Compound	Space group	Theory	E_onset (direct absorption, α = 1/μm) [eV]	Computed offset of the absorption onset above the band gap [eV]	E_onset (direct absorption, α = 10/μm) [eV]	α at 589 nm (direct transitions only) [per μm]	Ideal PCE at 0.5 μm absorber thickness (direct transitions only) [%]
Ni2CrO2(BO3) ludwigite	-	r²SCAN+U shifted to the HSE06 gap	4.81	0.34	5.08	0.00	0.0
KNa2BiBr6 (potassium sodium bismuth bromide)	R3	r²SCAN+rVV10 shifted to the HSE06 gap	4.58	0.09	4.60	0.00	0.0
CrTiTaO6 (chromium titanium tantalum oxide)	P-31c	r²SCAN+U shifted to the HSE06 gap	3.55	0.07	3.86	0.00	1.0
RbBaAlF6	P-31c	r²SCAN shifted to the HSE06 gap	8.82	0.52	9.93	0.00	0.0